HISS predicts that magnesium substituting for indium (Mg_In) (site 1 of 4) in In₉Y₂Ca (P4/mmm) (1/18 substitution) has a density of states within about 0.4 eV of the Fermi level of 0.350 states/eV per atom. DFT-HSE06 predicts that gallium substituting for aluminum (Ga_Al) in Al₂Zr₂Si₂C₅ (R3̄m) (dopant: Ga, 12.5%) (remark: doubtful: differences from other cells or methods may come from unequal k-meshes, smearings or other settings) has a density of states within about 0.4 eV of the Fermi level of 0.109 states/eV per atom.